Computed values

NiAl in Pm$\bar{3}$m, Cl trapped at a vacancy of Al, Cl coordinated by 8 Ni and 5 Al, vacancy formation energy included, Cl referenced to Cl$_2$ gas and removed Al to elemental Al
functional: r²SCAN
remark: not checked against measurements
E$_{sol}$ (no ZPE): 4.10 eV
E$_{sol}$ (with ZPE): 4.11 eV

Al in Fm-3m, interstitial N, most stable site, N next to 4 Al, N taken from NH3 with release of H2
functional: r²SCAN
remark: this method missed its lab check on heats of solution
E$_{sol}$ (no ZPE): 0.17 eV
E$_{sol}$ (with ZPE): -0.24 eV

amorphous hydrogenated silicon carbonitride (a-SiCN:H) containing 39 at.% hydrogen (Si$_{36}$N$_{22}$C$_{28}$H$_{54}$ model), one Kr atom, lowest-energy site in one cell, centered 2.71 Å from the nearest atom of the pristine glass, shortest contact Kr–H 2.75 Å
functional: rev-vdW-DF2 on r2SCAN+rVV10 geometries
remark: not checked against measurements; the glass is a bond-switching model
insertion energy (from the gas phase, negative when bound): -0.23 eV

added Ru atom in a-HfAl$_2$O$_5$, in the 0 charge state, mean over the most stable site of each cell
functional: PBEsol on r2SCAN geometries
remark: not checked against measurements; a learned potential made the glass; the glass settled further in some cells
formation energy with μ_Ru = E(bulk Ru): 3.58 eV
insertion energy relative to an isolated Ru atom: -4.18 eV

Ti2N in P42/mnm, Ge on N's site
functional: optB86b-vdW on r2SCAN geometries
remark: not checked against measurements
dissolution energy of Ge with bulk Ge and N$_2$ as reference states: 6.11 eV

Al$_3$Sc in Pm$\bar{3}$m, Cr$_{\mathrm{Al}}$ defect
functional: optB86b-vdW on r2SCAN geometries
remark: not checked against measurements
E$_{sol}$(Cr), μ_Cr = E$_{bulk}$(Cr), μ_Al = E$_{bulk}$(Al): 1.13 eV

amorphous phase of HfSiO$_4$, one N2 molecule, lowest-energy site in one cell, centered 2.74 Å from the nearest atom of the pristine glass, shortest contact N–O 2.69 Å
functional: PBE0-D3(BJ) on r2SCAN+rVV10 geometries
remark: not checked against measurements; a learned potential made the glass
insertion energy (from the gas phase, negative when bound): 0.01 eV

TiN in Fm-3m, Li on Ti's site, rich limits set by the pure elements or spontaneous vacancies, ignoring other compounds
functional: optB86b-vdW on r2SCAN geometries
remark: not checked against measurements
E$_{sol}$(Li), Ti-rich, μ_Li = E$_{bulk}$(Li): 0.50 eV
E$_{sol}$(Li), N-rich, μ_Li = E$_{bulk}$(Li): -2.01 eV